DFT results

Calculations on La2MnNiSi4 in Amm2 with r2SCAN yield a Ni 3d electron count per atom (filled states) of 8.9, a centre of gravity of the occupied Ni 3d states with respect to the Fermi energy of -1.98 eV, a Si 3p electron count per atom (filled states) of 2.9 and a centre of gravity of the occupied Si 3p states with respect to the Fermi energy of -3.42 eV.

With r2SCAN+U, we obtain for Fr2MoF5 in P4/mmm a Mo 4d electron count per atom (filled states) of 3.9, a mean energy of the filled molybdenum 4d states measured from the valence band edge of -2.59 eV, a F 2p electron count per atom (filled states) of 5.7 and a mean energy of the filled fluorine 2p states measured from the valence band edge of -4.08 eV.

With r2SCAN, we obtain for YNbCo4B4 in P4/mmm a B 2p electron count per atom (filled states) of 2.6 and a centre of gravity of the occupied B 2p states with respect to the Fermi energy of -3.78 eV.

Calculations on GaAlSe3 in Cmc21 with r2SCAN+rVV10 yield a Ga 4s electron count per atom (filled states) of 1.0, a mean energy of the filled gallium 4s states measured from the valence band edge of -6.93 eV, a Ga 4p electron count per atom (filled states) of 1.7, an Al 3p electron count per atom (filled states) of 1.7, a Se 4p electron count per atom (filled states) of 4.5 and a mean energy of the filled selenium 4p states measured from the valence band edge of -2.41 eV.

Calculations on Sc5Ga6Al in Immm with r2SCAN yield an Al 3p electron count per atom (filled states) of 1.9 and a centre of gravity of the occupied Al 3p states with respect to the Fermi energy of -3.87 eV.

With r2SCAN, we obtain for La2Mg4CoCu in Amm2 a Cu 3d electron count per atom (filled states) of 9.8 and a centre of gravity of the occupied Cu 3d states with respect to the Fermi energy of -3.20 eV.

With r2SCAN+rVV10, we obtain for CN5S5O3F in P-1 a C 2p electron count per atom (filled states) of 1.7, a mean energy of the filled carbon 2p states measured from the valence band edge of -6.44 eV, a N 2p electron count per atom (filled states) of 3.6, a mean energy of the filled nitrogen 2p states measured from the valence band edge of -3.99 eV, a S 3p electron count per atom (filled states) of 2.6 and a mean energy of the filled sulfur 3p states measured from the valence band edge of -4.53 eV.

Calculations on K4BaF6 in R-3c with r2SCAN yield a K 3p electron count per atom (filled states) of 6.0, a mean energy of the filled potassium 3p states measured from the valence band edge of -10.39 eV, a Ba 5p electron count per atom (filled states) of 5.9, a mean energy of the filled barium 5p states measured from the valence band edge of -8.59 eV, a F 2p electron count per atom (filled states) of 5.8 and a mean energy of the filled fluorine 2p states measured from the valence band edge of -0.72 eV.

With r2SCAN+rVV10, we obtain for C15H12N2O3 in P21 a C 2p electron count per atom (filled states) of 2.7, a mean energy of the filled carbon 2p states measured from the valence band edge of -4.42 eV, a H 1s electron count per atom (filled states) of 0.7, a mean energy of the filled hydrogen 1s states measured from the valence band edge of -4.67 eV, an O 2p electron count per atom (filled states) of 4.4 and a mean energy of the filled oxygen 2p states measured from the valence band edge of -3.47 eV.

Calculations on La12Co2Ir5 in C2/m with r2SCAN yield an Ir 5d electron count per atom (filled states) of 8.0 and a centre of gravity of the occupied Ir 5d states with respect to the Fermi energy of -2.63 eV.

Calculations on Na2AgSrBr5 in Cmc2_1 with r2SCAN+rVV10 yield an Ag 4d electron count per atom (filled states) of 9.9, a mean energy of the filled silver 4d states measured from the valence band edge of -1.78 eV, a Br 4p electron count per atom (filled states) of 5.7 and a mean energy of the filled bromine 4p states measured from the valence band edge of -1.66 eV.

With r2SCAN+rVV10, we obtain for Tl3Cr2ZrSe6 in C2/m a Tl 6s electron count per atom (filled states) of 1.8, a centre of gravity of the occupied Tl 6s states with respect to the Fermi energy of -5.87 eV, a Tl 6p electron count per atom (filled states) of 1.1, a Cr 3d electron count per atom (filled states) of 4.7, a centre of gravity of the occupied Cr 3d states with respect to the Fermi energy of -2.82 eV and a Zr 4d electron count per atom (filled states) of 2.6.

Calculations on C12H11NO3S2 in P21 with r2SCAN+rVV10 yield a N 2p electron count per atom (filled states) of 2.8, a mean energy of the filled nitrogen 2p states measured from the valence band edge of -7.04 eV, a S 3p electron count per atom (filled states) of 4.0 and a mean energy of the filled sulfur 3p states measured from the valence band edge of -2.58 eV.

With r2SCAN+U, we obtain for NaCo2InF8 in Cmmm a F 2p electron count per atom (filled states) of 5.7 and a mean energy of the filled fluorine 2p states measured from the valence band edge of -3.85 eV.

Calculations on Cs2CdNp2S6 in C2/m with r2SCAN+rVV10 yield a Cs 5p electron count per atom (filled states) of 6.0, a mean energy of the filled cesium 5p states measured from the valence band edge of -8.26 eV, a Cd 4d electron count per atom (filled states) of 10, a mean energy of the filled cadmium 4d states measured from the valence band edge of -7.83 eV, a Np 6d electron count per atom (filled states) of 2.3 and a Np 5f electron count per atom (filled states) of 3.9.

Calculations on Hg4Te3S in R3m with r2SCAN+rVV10 yield a Hg 5d electron count per atom (filled states) of 10, a centre of gravity of the occupied Hg 5d states with respect to the Fermi energy of -7.12 eV, a Te 5s electron count per atom (filled states) of 1.9, a centre of gravity of the occupied Te 5s states with respect to the Fermi energy of -11.43 eV, a Te 5p electron count per atom (filled states) of 4.8 and a centre of gravity of the occupied Te 5p states with respect to the Fermi energy of -2.58 eV.

Calculations on CsGaCr2O8 in C2/m with r2SCAN yield a Cs 5p electron count per atom (filled states) of 5.9, a mean energy of the filled cesium 5p states measured from the valence band edge of -5.50 eV, a Ga 4s electron count per atom (filled states) of 0.4, a mean energy of the filled gallium 4s states measured from the valence band edge of -6.30 eV, a Ga 4p electron count per atom (filled states) of 0.7 and a mean energy of the filled gallium 4p states measured from the valence band edge of -4.33 eV.

Calculations on Tl4Y3BiS8 in R-3m with r2SCAN+rVV10 yield a Tl 6s electron count per atom (filled states) of 1.9, a mean energy of the filled thallium 6s states measured from the valence band edge of -4.57 eV, a Tl 6p electron count per atom (filled states) of 0.9, an Y 4d electron count per atom (filled states) of 1.7, a Bi 6s electron count per atom (filled states) of 2.0 and a mean energy of the filled bismuth 6s states measured from the valence band edge of -10.20 eV.

With r2SCAN+U, we obtain for Cs3Tl2NpF9 in P-3m1 a Np 6d electron count per atom (filled states) of 1.2, a mean energy of the filled neptunium 6d states measured from the valence band edge of -5.02 eV, a Np 5f electron count per atom (filled states) of 3.7, a mean energy of the filled neptunium 5f states measured from the valence band edge of -1.35 eV, a F 2p electron count per atom (filled states) of 5.6 and a mean energy of the filled fluorine 2p states measured from the valence band edge of -3.82 eV.

With r2SCAN, we obtain for La3IrSn3Ge2 in P-62m a Ge 4p electron count per atom (filled states) of 2.7 and a centre of gravity of the occupied Ge 4p states with respect to the Fermi energy of -2.51 eV.

Calculations on Li2ScInCl6 in R-3 with r2SCAN+rVV10 yield a Sc 3d electron count per atom (filled states) of 1.5, an In 5s electron count per atom (filled states) of 1.9, a mean energy of the filled indium 5s states measured from the valence band edge of -1.76 eV, an In 5p electron count per atom (filled states) of 0.6, a Cl 3p electron count per atom (filled states) of 5.6 and a mean energy of the filled chlorine 3p states measured from the valence band edge of -2.61 eV.

With r2SCAN, we obtain for Li2CrZr2S6 in C2/m a Cr 3d electron count per atom (filled states) of 4.7, a centre of gravity of the occupied Cr 3d states with respect to the Fermi energy of -3.56 eV, a Zr 4d electron count per atom (filled states) of 2.7, a S 3p electron count per atom (filled states) of 4.8 and a centre of gravity of the occupied S 3p states with respect to the Fermi energy of -4.27 eV.

Calculations on TaPd12Ga3 in P4/mmm with r2SCAN yield a Ta 5d electron count per atom (filled states) of 3.6, a centre of gravity of the occupied Ta 5d states with respect to the Fermi energy of -3.49 eV, a Pd 4d electron count per atom (filled states) of 9.3, a centre of gravity of the occupied Pd 4d states with respect to the Fermi energy of -2.88 eV, a Ga 4s electron count per atom (filled states) of 1.2 and a centre of gravity of the occupied Ga 4s states with respect to the Fermi energy of -6.33 eV.

Calculations on TaFeCoSn in F-43m with r2SCAN yield a Sn 5s electron count per atom (filled states) of 1.3, a centre of gravity of the occupied Sn 5s states with respect to the Fermi energy of -9.06 eV, a Sn 5p electron count per atom (filled states) of 3.1 and a centre of gravity of the occupied Sn 5p states with respect to the Fermi energy of -4.28 eV.

Calculations on PbFCl-type calcium hydride chloride in P4/nmm with r2SCAN yield a H 1s electron count per atom (filled states) of 1.7, a mean energy of the filled hydrogen 1s states measured from the valence band edge of -0.97 eV, a Cl 3p electron count per atom (filled states) of 5.8 and a mean energy of the filled chlorine 3p states measured from the valence band edge of -2.66 eV.

Calculations on Sr3P in Pnma with r2SCAN+rVV10 yield a P 3p electron count per atom (filled states) of 4.9 and a centre of gravity of the occupied P 3p states with respect to the Fermi energy of -2.35 eV.

Calculations on Y3PdGa3Si2 in P-62m with r2SCAN yield a Ga 4p electron count per atom (filled states) of 2.2, a centre of gravity of the occupied Ga 4p states with respect to the Fermi energy of -3.61 eV, a Si 3p electron count per atom (filled states) of 2.9 and a centre of gravity of the occupied Si 3p states with respect to the Fermi energy of -3.16 eV.

Calculations on SrMg5Ge2 in Immm with r2SCAN yield a Ge 4s electron count per atom (filled states) of 1.8, a centre of gravity of the occupied Ge 4s states with respect to the Fermi energy of -8.66 eV, a Ge 4p electron count per atom (filled states) of 4.5 and a centre of gravity of the occupied Ge 4p states with respect to the Fermi energy of -2.59 eV.

With r2SCAN, we obtain for Sr3In2Ga4 in C2/m an In 5s electron count per atom (filled states) of 1.1, a centre of gravity of the occupied In 5s states with respect to the Fermi energy of -5.82 eV, an In 5p electron count per atom (filled states) of 2.5, a centre of gravity of the occupied In 5p states with respect to the Fermi energy of -2.04 eV, a Ga 4s electron count per atom (filled states) of 1.1 and a centre of gravity of the occupied Ga 4s states with respect to the Fermi energy of -6.47 eV.

Calculations on Hf3AuGa3 in C2/m with r2SCAN yield a Ga 4p electron count per atom (filled states) of 2.5 and a centre of gravity of the occupied Ga 4p states with respect to the Fermi energy of -3.10 eV.

Calculations on TiCuIn in Cmcm with r2SCAN yield an In 5p electron count per atom (filled states) of 2.7 and a centre of gravity of the occupied In 5p states with respect to the Fermi energy of -3.32 eV.

Calculations on GaW4S8 in F-43m with r2SCAN yield a Ga 4s electron count per atom (filled states) of 1.0, a centre of gravity of the occupied Ga 4s states with respect to the Fermi energy of -9.09 eV, a Ga 4p electron count per atom (filled states) of 1.7, a W 5d electron count per atom (filled states) of 4.9, a centre of gravity of the occupied W 5d states with respect to the Fermi energy of -3.26 eV and a S 3p electron count per atom (filled states) of 4.4.